Calculated properties

We ran DFT (PBEsol) on a tin substitutional on gallium (site 2 of 3) in Ga$_{3}$Al$_{5}$As$_{7}$Sb (space group #8) (1/6 substitution) (remark: doubtful) and found that its substitution energy is 1.25 eV. We ran r2SCAN meta-GGA on SrReF6 (space group Fm-3m) and found that its mean atomic volume is 20.8 Å3/atom. When a scandium substitutional on ruthenium in CsCl-type TiRu (12.5% Sc substitution) is calculated with DFT (PBEsol), the N(E) within ~0.4 eV of E$_{F}$ is 0.633 states/eV per atom. We ran r2SCAN meta-GGA on the (110) surface of Fe2CoPtB2 (space group Fmm2) (7.4 Å film) and found that its surface energy per unit area is 2.04 J m-2. We ran HSE06 hybrid DFT on Co4Ni5Pt (space group Amm2) and found that its N(E) within ~0.4 eV of E$_{F}$ is 0.289 states/eV per atom, its DOS spin polarization near E$_{F}$ is -27.67 % and its highest spin magnetic moment among all atomic sites is 2.268 μ_B. When an indium substitutional on niobium in wolframite-type ScNbO$_{4}$ (1/4 substitution) is calculated with DFT (PBEsol), the cell spin magnetic moment is 2 μ_B and the highest spin magnetic moment among all atomic sites is 0.298 μ_B. When a neutral interstitial hydrogen atom in antifluorite Rb$_{2}$O (24-atom supercell) is calculated with r2SCAN meta-GGA, the maximum host-atom displacement Δr$_{max}$ is 0.464 Å. When the ThCr2Si2-type SrCo$_{2}$Si$_{2}$ (100) surface (space group #139) (film thickness 5.8 Å) is calculated with HSE06 hybrid DFT, the N(E) within ~0.2 eV of E$_{F}$ is 0.473 states/eV per atom. When an atomically thin sheet of Ga$_{4}$Se$_{3}$S (space group #12) (N = 2 layers) is calculated with r²SCAN+D3(BJ), the VBM depth below vacuum is 5.85 eV. When a neutral Co-on-Ti antisite (12-fold site) in Ti2NbCo3 (space group Imma) (24-atom cell, from the pure elements) is calculated with r²SCAN+rVV10, the formation energy is 0.24 eV. When Pd3Ag2S (space group P4132) is calculated with r2SCAN meta-GGA, the N(E) within ~0.4 eV of E$_{F}$ is 0.325 states/eV per atom. When Mn6CN2 (space group P-31m) is calculated with WC, the N(E) within ~0.4 eV of E$_{F}$ is 0.751 states/eV per atom, the DOS spin polarization near E$_{F}$ is 13.32 % and the highest spin magnetic moment among all atomic sites is 2.139 μ_B. When the BaOsFeO$_{6}$ (11$\bar{2}$0) surface (space group #149) (film thickness 10.2 Å) is calculated with DFT (PBEsol) (remark: doubtful), the VBM depth below vacuum is 5.27 eV. We ran MS-B86bl on USiSe (space group #139) and found that its net magnetic moment μ is 0.55 μB/atom. We ran HISS on a neutral magnesium monovacancy (next to 5 Au and 8 Mg) in Mg$_{3}$ZrAu$_{2}$ (space group #26) (24-atom supercell) and found that its N(E) within ~0.4 eV of E$_{F}$ is 0.414 states/eV per atom. When an iron substitutional on ruthenium (site 1 of 2) in Ca$_{2}$Ru$_{2}$O$_{7}$ (space group #74) (1/8 substitution) is calculated with PBEsol+DMFT, the max. long-lived d moment (PM state) is 3.034 μ_B and the maximum short-time (τ = 0) d-shell moment is 3.271 μ_B. We ran r2SCAN meta-GGA on Sc$_{4}$Ru$_{3}$Ga (space group #166) and found that its mean atomic volume is 16.8 Å3/atom. When Ni$_{2}$HfGe$_{2}$ (space group #129) is calculated with DFT (PBEsol), the bulk modulus B$_{0}$ is 161 GPa. When Hf$_{3}$Ti$_{2}$In$_{3}$ (space group #193) is calculated with PET-MAD-S 1.6 (machine-learned potential), the second-order elastic constant C$_{44}$ is 36.46 GPa and the VRH Poisson's ratio is 0.337. We ran HSE06 hybrid DFT on MoNiAu$_{2}$ (space group #99) (remark: doubtful: the cell's symmetry or starting geometry may have kept it from a lower structure) and found that its N(E) within ~0.4 eV of E$_{F}$ is 0.527 states/eV per atom. We ran MS0 on a neutral Te vacancy (next to 3 Ga and 3 In) in InGeGaTe3 (space group P3m1) (24-atom cell) and found that its N(E) within ~0.4 eV of E$_{F}$ is 0.372 states/eV per atom. When Ca$_{2}$Ag$_{7}$AuP$_{4}$ (space group #6) is calculated with HSE06 hybrid DFT (remark: doubtful: it includes the strain energy of another functional's geometry), the formation energy is -0.32 eV per atom. When the (11-20) surface plane of Cd5SSeTe3 (space group R3m) (8.9 Å film) is calculated with HSE06 hybrid DFT, the VBM depth below vacuum is 6.00 eV. We ran DFT (PBEsol) on Ga2SSeTe (space group No. 9) (remark: without LO-TO splitting) and found that its top zone-centre optical mode is 380 cm^-1. When the Mg$_{3}$VRh$_{4}$ (10$\bar{1}$0) surface (space group #166) (film thickness 5.0 Å) is calculated with HSE06 hybrid DFT, the N(E) within ~0.2 eV of E$_{F}$ is 0.458 states/eV per atom. We ran MVS on a neutral nitrogen-on-silver antisite in AgCN$_{4}$H$_{4}$ (space group #2) (40-atom supercell) (remark: doubtful: differences from other cells or methods may come from unequal k-meshes, smearings or other settings) and found that its highest spin magnetic moment among all atomic sites is 0.992 μ_B. When an oxygen substitutional on carbon (site 1 of 2) in TaNb$_{2}$C$_{3}$ (space group #12) (1/18 substitution) is calculated with MACE-MPA-0 (machine-learned potential), the substitution energy is -2.38 eV. When the Ni$_{2}$AgSn (010) surface (space group #40) (film thickness 9.6 Å) is calculated with HSE06 hybrid DFT, the N(E) within ~0.2 eV of E$_{F}$ is 0.467 states/eV per atom. We ran r2SCAN meta-GGA on a neutral iodine monovacancy (site 3 of 4) in Rb$_{2}$FeI$_{4}$ (space group #4) (28-atom supercell) and found that its cell spin magnetic moment is 15 μ_B and its highest spin magnetic moment among all atomic sites is 3.429 μ_B. We ran r²SCAN+D3(BJ) on an atomically thin sheet of Mo$_{3}$Re$_{2}$S$_{10}$ (space group #8) (N = 2 layers) and found that its ⟨d$_{NN}$⟩ is 2.381 Å, its thickness d from the bottommost to the topmost atom is 9.352 Å and its average interlayer distance d is 6.140 Å. When Na3Sr3La3O2F16 (space group P1) (middle pair) is calculated with HSE06 hybrid DFT, the calculated largest energy gap near the Fermi level is 3.909 eV, the calculated HOMO-LUMO gap is 3.439 eV, the cell spin magnetic moment is 2 μ_B, the highest spin magnetic moment among all atomic sites is 0.916 μ_B and the E(pair) − E(isolated defects) is 0.005 eV. We ran HSE06 hybrid DFT on a zinc substitutional on aluminum in CoGa$_{4}$Al (space group #140) (1/4 substitution) and found that its substitution energy is 0.61 eV.